{"compound": "yttrium tantalum niobium oxide (Y2TaNbO8)", "space_group": "C2, no. 5", "method": "GGA-PBEsol", "V/N [Å^3/atom]": 12.1}
{"compound": "AlGa2P3", "space_group": "P3m1", "method": "BLYP", "calculated lowest direct bandgap [eV]": 1.865}
{"compound": "gallium aluminum antimonide (GaAl5Sb6)", "space_group": "P3m1, no. 156", "method": "GGA-PBEsol", "electron effective mass m* [m₀]": 0.06}
{"compound": "Mg2CdSnO4", "space_group": "P4mm", "method": "GGA-PBE", "V/N [Å^3/atom]": 15.3}
{"compound": "ScTiInC", "space_group": "P-6m2", "method": "PET-OMat-S (machine-learned potential)", "remark": "without LO-TO splitting", "top zone-centre optical mode [cm^-1]": 524}
{"compound": "barium zirconium telluride (Ba3Zr2Te7)", "space_group": "I4/mmm, no. 139", "method": "LAK", "density of states N(E) averaged over approximately E_F ± 0.4 eV [states/eV per atom]": 0.138}
{"compound": "WReS3Te", "space_group": "P3m1, no. 156", "method": "PBE+D3(BJ)", "density of states N(E) averaged over approximately E_F ± 0.2 eV [states/eV per atom]": 0.447, "spin polarization ratio near the Fermi energy [%]": 2.41, "largest atomic spin magnetic moment [μ_B]": 0.145}
{"compound": "bismuth(III) telluride", "space_group": "R-3m, no. 166", "system": "ε_biax = +2.4% in the (0001) plane", "method": "MACE-MPA-0+D3(BJ) (machine-learned potential)", "total energy per atom referenced to zero strain [meV per atom]": 6.283, "average of the two in-plane principal stresses (tension taken as positive) [GPa]": 1.177}